Within r2SCAN meta-GGA, Li3Pb2 (I4/mmm) is found to have a formation energy from the elements of -0.31 eV per atom. triclinic NaNbI2Cl6 (P-1, no. 2) was studied in HSE06 hybrid DFT, where its theoretical direct band gap equals 1.72 eV. Within r2SCAN+rVV10, tetragonal potassium orthovanadate (I-42m, no. 121) is found to have a magnetic moment per atom of 0.00 Bohr magnetons per atom. orthorhombic calcium plumbate (Pbam, no. 55) was studied in HSE06 hybrid DFT, where its theoretical direct band gap equals 3.02 eV.